LDA predicts that W3Al in #223 (remark: without LO-TO splitting) has a maximum zone-center phonon frequency (no LO-TO splitting) of 359 cm-1. r²SCAN predicts that LiNiP in #62 has an electronic density of states near the Fermi level (within about 0.4 eV) of 0.420 states/eV per atom. r²SCAN predicts that Cs2TaNbO6 in #25 ((001) biaxial strain, ε = -2.4%) has an E(ε) − E(0) of 13.06 meV/atom and a mean in-plane normal stress in the tension-positive convention of -4.771 GPa. LDA predicts that Heusler MnNi2Si has a magnetic moment per atom of 0.90 μB per atom.